First-principles data

Compound; Space group; Theory; Result
NbS2Cl2; C2/m; HSE; calculated minimum direct band gap 2.40 eV
SmAu4In; F-43m; r²SCAN; E_form -0.5 eV/atom
MoFe2Li2O5; #2; r2SCAN+U; average volume per atom 10 Å³ per atom
ScYbS2; #166; r²SCAN; bulk modulus B 89 GPa
NiGdP; #194; r²SCAN; E_form -1.3 eV/atom
NpAgKS3; #63; r²SCAN; calculated minimum direct band gap 0.91 eV
Bi2AgRb4Cs; #166; r2SCAN+rVV10; E_form -0.5 eV/atom
double perovskite RuYbSr2O6; -; r²SCAN; "reaction energy for O2 evolution 4.64 eV per molecule; weight fraction released as O2 in the first step 5.1 %"
TcBr3; #15; r2SCAN+rVV10; E_form -0.5 eV/atom
GaBe2AsTe2; #156; HSE; calculated minimum direct band gap 2.00 eV
Cs2TiSe3; C2/m; GGA-PBE; average volume per atom 41 Å³ per atom
OsFeTiSi; #216; r²SCAN; "theoretical density 10.66 g/cm^3; decomposition energy ΔEd (compound minus competing phases) 37 meV/atom; E_coh 6.13 eV/atom"
ordered Hf0.5Zr0.5Co2; #216; GGA-PBE; net magnetization 0.3 μB/atom
SnLiN; #186; optB86b-vdW; average volume per atom 16 Å³ per atom
TaON; #62; r²SCAN; net magnetization 0.0 μB/atom
Re3W2ScB4; #47; r²SCAN; average volume per atom 11 Å³ per atom